* L10 FeNi [P4/mmm]: PBEsol formation energy per atom -0.1 eV atom⁻¹
* cotunnite-type SnCl2 [Pnma]: rev-vdW-DF2 formation energy per atom -1.2 eV atom⁻¹; vs lab value: formation enthalpy = -325 kJ/mol (298 K)
* orthorhombic Cu₃GeLiNi₃ [Amm2]: MACE-MPA-0 (machine-learned potential) formation energy per atom -0.1 eV atom⁻¹
* NiPtTe2 [P-3m1]: PET-OMat-S (machine-learned potential) formation energy per atom -0.2 eV atom⁻¹